Within LDA, ZrS2 (P63mc) (-3% biaxial strain in the (0001) plane) is found to have an E_strain of 22.11 meV/atom and a ⟨σ_∥⟩ (tension positive) of -5.874 GPa.

β-cristobalite SiO2 (I-42d, tetragonal) (uniaxial strain ε = +2% along [100]) was studied in non-SCC DFTB (tight binding), where its E_strain equals 1.065 meV/atom and its tension-positive uniaxial stress equals 1.221 GPa.

Within CHGNet 0.3.0+D3(BJ) (machine-learned potential), tetragonal MgBeGe2P4 (I-4, tetragonal) ((001) in-plane biaxial strain of -2.4%) is found to have an E_strain of 1.759 meV/atom and a ⟨σ_∥⟩ (tension positive) of -0.752 GPa.

graphite (C) (P63/mmc) (+3.6% shear strain between [11-20] and [0001]) was studied in BEEF-vdW (remark: doubtful: it relaxed to a cell whose proportions differ from the given one's by over 8%), where its E_strain equals 0.068 meV/atom and its τ_shear equals 0.061 GPa.

orthorhombic Si7C (Amm2, orthorhombic) ((010) in-plane biaxial strain of -2%) was studied in MACE-MPA-0 (machine-learned potential), where its E_strain equals 6.663 meV/atom and its ⟨σ_∥⟩ (tension positive) equals -3.008 GPa.

trigonal HfZr2SiC4 (P3m1, trigonal) ((11-20) in-plane biaxial strain of -1.5%) was studied in LDA, where its E_strain equals 5.187 meV/atom and its ⟨σ_∥⟩ (tension positive) equals -3.727 GPa.

trigonal NaLiCdO2 (P3m1, trigonal) ((11-20) in-plane biaxial strain of +3%) was studied in AM05, where its E_strain equals 8.225 meV/atom and its ⟨σ_∥⟩ (tension positive) equals 3.285 GPa.

Within PBEsol+D3(BJ), tetragonal Li2CdSnS4 (I-42m, tetragonal) ((001) in-plane biaxial strain of +1.5%) is found to have an E_strain of 1.438 meV/atom and a ⟨σ_∥⟩ (tension positive) of 0.724 GPa.

Within GGA-PBEsol, orthorhombic In2AlBAs4 (Amm2, orthorhombic) ((001) in-plane biaxial strain of +1.5%) is found to have an E_strain of 3.056 meV/atom and a ⟨σ_∥⟩ (tension positive) of 1.410 GPa.

Within r2SCAN+D3(BJ)-ATM, monoclinic GaNbO4 (C2/m, monoclinic) ((001) in-plane biaxial strain of -0.75%) is found to have an E_strain of 1.612 meV/atom and a ⟨σ_∥⟩ (tension positive) of -2.798 GPa.

Within GGA-PBEsol, monoclinic CaZrHf2O7 (C2, monoclinic) ((001) in-plane biaxial strain of +2%) is found to have an E_strain of 6.944 meV/atom and a ⟨σ_∥⟩ (tension positive) of 3.592 GPa.

Within vdW-DF2, tetragonal MgHg4Se4Te (I-4m2, tetragonal) ((001) in-plane biaxial strain of +3.6%) is found to have an E_strain of 7.035 meV/atom and a ⟨σ_∥⟩ (tension positive) of 0.920 GPa.

trigonal MgCd3S4 (P3m1, trigonal) (uniaxial strain ε = +3% along [0001]) was studied in SCAN+rVV10, where its E_strain equals 4.954 meV/atom and its tension-positive uniaxial stress equals 2.282 GPa.

delafossite YCuO2 (R-3m, rhombohedral) (uniaxial strain ε = -2% along [11-20]) was studied in r²SCAN, where its E_strain equals 2.980 meV/atom and its tension-positive uniaxial stress equals -3.132 GPa.

Within LAK, cubic TaC (uniaxial strain ε = +3% along [111]) (remark: doubtful) is found to have an E_strain of 13.89 meV/atom.

Within r²SCAN, rhombohedral CdZnSSe (R3m, rhombohedral) (uniaxially strained by -4.5% along [0001], zero transverse strain) is found to have an E_strain of 19.07 meV/atom and a tension-positive uniaxial stress of -5.484 GPa.

monoclinic YInGe2O7 (C2, monoclinic) (ε_biax = +2% in the (001) plane, all other strains zero) was studied in r²SCAN, where its E_strain equals 10.14 meV/atom and its ⟨σ_∥⟩ (tension positive) equals 5.836 GPa.

Within vdW-DF2, InSiTe3 (P-31m) (-2.4% uniaxial strain along [1-100]) is found to have an E_strain of 3.311 meV/atom and a tension-positive uniaxial stress of -1.268 GPa.

Zn2STe (P-4m2) (+1.6% uniaxial strain along [001], other dimensions held) was studied in LDA, where its E_strain equals 1.562 meV/atom and its tension-positive uniaxial stress equals 1.417 GPa.

monoclinic GaScIn2N4 (Cm, monoclinic) (ε_biax = +2% in the (100) plane, all other strains zero) was studied in r²SCAN, where its E_strain equals 13.45 meV/atom and its ⟨σ_∥⟩ (tension positive) equals 8.863 GPa.

monoclinic Ag2P2O7 (C2/m, monoclinic) (+3.38% [001]/[010] shear strain) was studied in r²SCAN, where its E_strain equals 1.933 meV/atom and its τ_shear equals 1.418 GPa.

Within PET-MAD-S 1.6 (machine-learned potential), triclinic GePb2Si2C4Sn (P1, triclinic) (uniaxial strain ε = +0.5% along [001]) is found to have an E_strain of 0.248 meV/atom and a tension-positive uniaxial stress of 0.969 GPa.

CuPt-ordered Ga2PAs (R3m) (+0.5% biaxial strain in the (0001) plane) was studied in GGA-PBEsol, where its E_strain equals 0.406 meV/atom and its ⟨σ_∥⟩ (tension positive) equals 0.866 GPa.

Within PET-OMat-S (machine-learned potential), MgGeO3 ilmenite (uniaxial strain ε = +0.5% along [0001]) is found to have an E_strain of 0.197 meV/atom and a tension-positive uniaxial stress of 1.236 GPa.